Q: What does r2SCAN, from the optical spectrum give for Sn4IrLi in I4/mcm?
A: The ħω_p (Drude) is 2.86 eV.

Q: What does r2SCAN+rVV10, from the optical spectrum give for SnInTe2 in R-3m?
A: The ħω_p (Drude) is 4.75 eV.

Task: estimate the r2SCAN+rVV10, from the optical spectrum result for GaCa2GeN2 in P4mm.
Answer: ħω_p (Drude) 4.94 eV

Task: estimate the PBEsol, from the optical spectrum result for Sc2AlGe in Fm-3m (wavelength: 250, thickness: 10).
Answer: ħω_p (Drude) 5.24 eV

Task: estimate the r2SCAN, from the optical spectrum result for RhBaSi3 in I4mm.
Answer: ħω_p (Drude) 4.09 eV

Task: estimate the r2SCAN, from the optical spectrum result for Mg3Pt3Ge2Sb in Imm2.
Answer: ħω_p (Drude) 5.60 eV

Task: estimate the r2SCAN, from the optical spectrum result for Sn3Mg5 in P4/nmm (wavelength: 633, thickness: 10).
Answer: ħω_p (Drude) 3.42 eV

Q: What does r2SCAN+rVV10, from the optical spectrum give for Zr2CuCa3N4 in R3m?
A: The ħω_p (Drude) is 2.64 eV.